Simulation summary

InGa2AlO6 [R3], (0001)-plane biaxial strain: +2.4%, cell clamped out of plane by PBEsol => lowest optical phonon at the zone centre (negative if imaginary) 138.6 cm⁻¹, mean electronic relative permittivity 4.472, long-wavelength refractive index (mean over directions) 2.115, birefringence (extraordinary less ordinary index) -0.036
GeSi2C2Sn [P3m1] by PBEsol => formation energy 0.39 eV/atom
ScCu2InO4 [P-3m1], -1% strain applied along the [1-100] axis by GLLB-SC => electron effective mass 0.51 m_e
ordered Ga0.5Al0.5N [Pmn2_1] by GLLB-SC => theoretical band gap 4.65 eV